When Ca$_{2}$Ge$_{3}$Zn [#194] is calculated with r²SCAN, for the best-conducting or the mean polarisation, the lowest plasmon resonance energy (max-conductivity or avg. polarization) is 14.19 eV. We ran r²SCAN, for the best-conducting or the mean polarisation on SbSc$_{2}$ [#129] (remark: above a zero of ε1 at 1.02 eV that is too damped to count) and found that its lowest plasmon resonance energy (max-conductivity or avg. polarization) is 15.27 eV. We ran PBE, for the best-conducting or the mean polarisation on LiSr2Mg3 [P63/mmc] (wavelength: 300, thickness: 10) and found that its lowest plasmon resonance energy (max-conductivity or avg. polarization) is 8.82 eV. We ran r²SCAN, for the best-conducting or the mean polarisation on PuB$_{6}$ (plutonium hexaboride) [#221] (remark: above a zero of ε1 at 0.30 eV that is too damped to count) and found that its lowest plasmon resonance energy (max-conductivity or avg. polarization) is 18.42 eV. When Au$_{3}$Rb$_{4}$ [#220] is calculated with r²SCAN, for the best-conducting or the mean polarisation (remark: above a zero of ε1 at 0.77 eV that is too damped to count), the lowest plasmon resonance energy (max-conductivity or avg. polarization) is 1.31 eV. We ran r²SCAN+rVV10, for the best-conducting or the mean polarisation on ZnSbBr4 [P-42c] and found that its lowest plasmon resonance energy (max-conductivity or avg. polarization) is 2.01 eV. We ran r²SCAN+rVV10, for the best-conducting or the mean polarisation on Hf2SnC MAX phase [P63/mmc] (remark: above a zero of ε1 at 1.67 eV that is too damped to count) and found that its lowest plasmon resonance energy (max-conductivity or avg. polarization) is 18.24 eV. We ran r²SCAN, for the best-conducting or the mean polarisation on OsB2 [P63/mmc] (wavelength: 208, thickness: 10) (remark: above a zero of ε1 at 1.12 eV that is too damped to count) and found that its lowest plasmon resonance energy (max-conductivity or avg. polarization) is 7.62 eV. We ran r²SCAN, for the best-conducting or the mean polarisation on Mg6HfAlB4 [P-6m2] and found that its lowest plasmon resonance energy (max-conductivity or avg. polarization) is 7.24 eV. We ran r²SCAN, for the best-conducting or the mean polarisation on Cu$_{2}$GaSr [#166] and found that its lowest plasmon resonance energy (max-conductivity or avg. polarization) is 3.21 eV. We ran r²SCAN, for the best-conducting or the mean polarisation on Ba2Ni9B6 [R-3c] (remark: above a zero of ε1 at 1.13 eV that is too damped to count) and found that its lowest plasmon resonance energy (max-conductivity or avg. polarization) is 17.10 eV. When TlNbS2 [P63/mmc] is calculated with r²SCAN, for the best-conducting or the mean polarisation, the lowest plasmon resonance energy (max-conductivity or avg. polarization) is 1.52 eV.